First-principles data

orthorhombic HfV2N2 (space group Immm, No. 71); DFT (r2SCAN); incompressibility 241 GPa
ZnZr3C2 (space group P63/mmc); PET-OMat-S (machine-learned potential); incompressibility 121 GPa
tetragonal ordered AlAs0.75Sb0.25 (space group P-4m2, No. 115); DFT (PBEsol); incompressibility 67 GPa
triclinic C6Cl4F8N2O6 (space group P-1, No. 2); rVV10; incompressibility 12 GPa
rhombohedral LaInSe3 (space group R3m, No. 160); PET-OMAD-S+D3(BJ) (machine-learned potential); incompressibility 44 GPa
orthorhombic ordered In0.25Sc0.75N (space group Imm2, No. 44); DFT (r2SCAN); incompressibility 166 GPa
tetragonal Zr3NbFe2 (space group P4/mmm, No. 123), lattice parameters set to Ti3NbFe2 values; SevenNet-0 (machine-learned potential); incompressibility 339 GPa
monoclinic Hf4Pt3Au (space group Pm, No. 6); SevenNet-0 (machine-learned potential); incompressibility 148 GPa
Mn5Rh (space group Cmmm); DFT (r2SCAN); incompressibility 97 GPa
V3Rh2Pt (space group P4/mmm); DFT (PBEsol); incompressibility 262 GPa
orthorhombic CoZnAl2 (space group Cmcm, No. 63); DFT (PBEsol); incompressibility 118 GPa
orthorhombic Co4Al3Ni (space group Immm, No. 71); EAM (force field); incompressibility 142 GPa
rhombohedral ordered Cd0.8Hg0.2Se0.4Te0.6 (space group R3m, No. 160); Stillinger-Weber (force field); incompressibility 46 GPa
CuNiPt2 (space group P-1); PET-OMat-S (machine-learned potential); incompressibility 199 GPa
Hf3Ta2N5 (space group C2/m); PET-OMAD-S (machine-learned potential); incompressibility 261 GPa
trigonal InAlPBi (space group P3m1, No. 156); PET-OMat-S (machine-learned potential); incompressibility 41 GPa